Calculated properties

Compound	Space group	Case	Theory	Remark	Result
amorphous ternary oxide containing gallium and zinc in a mole ratio of 2 to 1	-	O atom (bonded to 2 Ga and 1 Zn at 1.83 to 1.89 Å), defect-free, quenched sample 5	DFT-r2SCAN	such values missed their lab check; a learned potential made the glass	NQCC C_Q for ¹⁷O 6.02 MHz; η (EFG) 0.30
cleavage of the Si–O bond in the Al silicate model cluster Si(OH)3-OAl(OH)2(H2O) by aqueous HF2⁻	-	3 further explicit waters, etchant at 1 mol/L, associative path	ωB97M-V/C-PCM//B3LYP-D4	this method missed its lab check; the change with temperature is unreliable; the metal has fewer neighbors than in many solids, so may react far more easily than its film; the metal may hold too few waters; forms with a further bridge, which can be much lower, were left out	log10 of the Eyring rate constant per bond (s⁻¹) at 80 °C and 1 M etchant 4.4
monoclinic ZrO2	#14	vacancy–silicon defect pair (Va_Zr–Si_Zr), charge -4, C1 symmetry, atom: the defect's Si, with 4 O and 1 Zr as neighbours	DFT-r2SCAN	-	ωE (stiffest axis, all other atoms clamped) 763 cm-1; single-atom vibrational frequency along the axis of intermediate stiffness with all other atoms frozen 673 cm-1; Einstein wavenumber along the softest principal axis (all other atoms fixed) 516 cm-1
monoclinic InAl7N8	#8	strontium atom occupying an aluminum lattice site (Sr_Al), an ordered alloy, on the 2a site with 4 N neighbours at a mean 1.91 Å	DFT-HSE06	not checked against measurements	emission linewidth at 300 K for electron capture by the 0 charge state 0.56 eV